Calculated properties

chalcostibite CuSbS2 (Pnma), ε_[010] = -1.6%, uniaxial | MACE-MPA-0 (machine-learned potential) | lowest optical phonon at the zone centre (negative if imaginary) 31.42 cm⁻¹
Mo4SiC2P (P-6m2) | PBEsol | lowest optical phonon at the zone centre (negative if imaginary) 83.48 cm⁻¹
Sr2OIBr (Ima2) | r2SCAN | lowest optical phonon at the zone centre (negative if imaginary) 38.49 cm⁻¹ | mean electronic relative permittivity 3.386 | long-wavelength refractive index (mean over directions) 1.840
Ni2AuIn (P4/mmm) | r2SCAN | lowest optical phonon at the zone centre (negative if imaginary) 99.36 cm⁻¹